| Crystal | Space group | Case | Functional | Remark | Result | measured |
|---|---|---|---|---|---|---|
| MoW2ZrSe3S5 | Pm | under uniaxial strain of +1% in the [100] direction | GAM | - | density of states within about 0.4 eV of the Fermi energy 0.296 states/eV per atom | - |
| GaZnCuIr | I-4m2 | -1.2% isotropic strain within the (001) plane | PBEsol | - | density of states within about 0.2 eV of the Fermi energy 0.314 states/eV per atom; mean carrier speed at the Fermi energy 6.925 10⁵ m/s; strain-induced change in total energy 2.092 meV/atom; mean in-plane stress σ∥ (positive = tensile) -2.338 GPa | - |
| AlNi12P3 | P4/mmm | - | SevenNet-0 (machine-learned potential) | - | softest optical mode frequency at q = 0 (negative if unstable) -80.26 cm-1 | - |
| Ga2In2SSe3 | Pm | -3.6% isotropic strain within the (001) plane | HSE06+D3 | - | calculated lowest direct bandgap 2.265 eV; reciprocal of the direction-averaged inverse hole effective mass 0.426 m_e | - |
| molybdenum iron boride | P4/mbm | +2.4% isotropic strain within the (110) plane | mBEEF | - | density of states within about 0.2 eV of the Fermi energy 0.473 states/eV per atom; spin polarisation of the electronic states near the Fermi level 10.01 %; largest local spin magnetic moment μ_spin 2.147 μB | - |
| NiK4P2 | R-3m | - | r2SCAN | not the ground state | formation energy from the elements -0.40 eV per atom | - |
| CuPtF4 | C2/m | at the lattice parameters of PtAgF4 | PBEsol | - | mean NN distance 1.965 angstrom; average Cu-site bond length (6 nearest neighbors) 2.220 angstrom | - |
| CoLiCl3 | Cmc21 | opposite spins on successive (001) layers | rev-vdW-DF2 | - | V/N 21.1 Å^3/atom | - |
| Ca2CN2H2 | P-3m1 | - | AM05 | - | softest optical mode frequency at q = 0 (negative if unstable) 98.90 cm-1 | - |
| TiPSe | Immm | - | r2SCAN | - | density of states within about 0.2 eV of the Fermi energy 0.144 states/eV per atom | - |
| CsNaBr2 | P4/nmm | -1.5% biaxial strain in the (001) plane | mTASK | - | electron effective mass m* 0.42 m_e | - |
| Sc5SeO4 | R-3m | - | r2SCAN | - | C33 249.8 GPa; C44 97.76 GPa; Hill-averaged Poisson ratio 0.259; isotropic aggregate VP 7.521 km/s; transverse elastic wave velocity in the polycrystal 4.287 km/s; θD^el 609.0 K | - |
| PbRhIrSc3 | I4/mmm | I4/mmm site ordering, fraction of unlike pairs = 80% | PBEsol | - | V/N 18.8 Å^3/atom | - |
| Cu2Ni2CoRh | Cm | - | r2SCAN | - | magnetization M 0.68 Bohr magnetons per atom | - |
| Ga2STe2 | C2/m | - | r2SCAN+D3(BJ) | - | density 4.697 g/cm3; mean NN distance 2.388 angstrom; cell length a 15.15 angstrom; unit-cell parameter b 4.057 angstrom; cell parameter along the c axis 11.16 angstrom; angle β between the conventional lattice vectors a and c 118.4 degrees | - |
| B2 iron monoaluminide | - | [001], [110] shear strain component = +3% | EAM (force field) | - | strain-induced change in total energy 2.401 meV/atom; stress in shear 1.912 GPa | - |
| C12H8AuN5O3 | C2 | - | HSE06+D3(BJ) | doubtful: it includes the strain energy of another functional's geometry | formation energy from the elements 0.06 eV per atom | - |
| MgHgCdSe3 | P3m1 | - | LDA | doubtful: it includes the strain energy of another functional's geometry | formation energy from the elements -0.64 eV per atom | - |
| SiPd2 | I4/mmm | [100], [001] shear strain component = +3.38% | r2SCAN | - | density of states within about 0.2 eV of the Fermi energy 0.333 states/eV per atom; strain-induced change in total energy 3.220 meV/atom; stress in shear 2.190 GPa | - |
| V3B4 | Immm | [001], [010] shear strain component = +1.5% | SCAN+rVV10 | - | density of states within about 0.2 eV of the Fermi energy 0.389 states/eV per atom | - |
| RuAl2 | Fddd | +2.4% uniaxial strain along [010] | HSE06 | - | distance from Ru to its farthest first-shell neighbor 2.723 angstrom; average strain perpendicular to the loading direction -0.388 % | - |
| AlIn5P5Sb | Pmm2 | under uniaxial strain of +1% in the [100] direction | r2SCAN | - | distance from Al to its farthest first-shell neighbor 2.437 angstrom; average strain perpendicular to the loading direction -0.274 % | - |
| SnCu2GeS6 | R3 | - | rev-vdW-DF2 | - | V/N 19.9 Å^3/atom | - |
| Ni7Ge | P-6m2 | +1.2% biaxial strain in the (0001) plane | PBEsol | - | V/N 10.8 Å^3/atom | - |
| potassium nickel trichloride | Pm-3m | at the lattice parameters of KHgCl3 | SevenNet-l3i5 (machine-learned potential) | - | Hill-averaged shear modulus GH 7.22 GPa; VRH-averaged elastic modulus E 18.91 GPa; C11 20.35 GPa; C12 14.57 GPa; C44 13.11 GPa; Hill-averaged Poisson ratio 0.309 | - |
| manganese distannide | I4/mcm | - | r2SCAN | - | cell length a 6.751 angstrom; cell parameter along the c axis 5.655 angstrom; density 7.534 g/cm3; mean NN distance 2.871 angstrom; smallest first-neighbour distance of tin 2.892 angstrom; distance from Sn to its farthest first-shell neighbor 3.594 angstrom | a = 6.65, c = 5.43 Å (CuAl2 type (C16)) |
| Ni4PtFe | C2/m | - | OFR2 | - | density of states within about 0.2 eV of the Fermi energy 0.760 states/eV per atom; spin polarisation of the electronic states near the Fermi level -56.74 %; largest local spin magnetic moment μ_spin 2.931 μB | - |
| Pd2GeSi | P21 | on the lattice of Ni2GeSi | PBEsol | - | density of states within about 0.2 eV of the Fermi energy 0.263 states/eV per atom | - |
| Ga2Ru4MnMg | P4/mmm | P4/mmm site ordering, fraction of unlike pairs = 33% | OFR2 | doubtful: it includes the strain energy of another functional's geometry | configurational energy relative to the ordered P4/mmm structure containing 100% unlike pairs 44.89 meV/atom | - |
| Sn2TiS4Se2 | C2/m | at the lattice parameters of ZrSn2S4Se2 | rev-vdW-DF2 | - | density of states within about 0.2 eV of the Fermi energy 0.227 states/eV per atom | - |
| SrO6Br2 | C2/c | - | PBEsol | - | bulk modulus K 30 GPa | - |
| Cr3Cu2SbS8 | R-3m | - | r2SCAN | - | density of states within about 0.4 eV of the Fermi energy 0.261 states/eV per atom; spin polarisation of the electronic states near the Fermi level 27.90 %; Hill-averaged shear modulus GH 45.56 GPa; VRH-averaged elastic modulus E 117.4 GPa; C11 149.5 GPa; C12 60.00 GPa | - |